Compound; Space group; Theory; Remark; Formation energy [eV per atom]
intermetallic RuMo₂Al; Fm3̄m, no. 225; MACE-MPA-0 (machine-learned potential); -; 0.16
In5P4As; R3m; PET-MAD-S 1.6 (machine-learned potential); -; -0.37
ordered Zr₀.₅Ti₀.₅TaSi₂; Pmm2, no. 25; PET-OMAD-S (machine-learned potential); doubtful: it relaxed to a cell whose proportions differ from the given one's by over 8%; -0.46
AuPSn2O6; Pmm2; WC; doubtful: it includes the strain energy of another functional's geometry; -0.97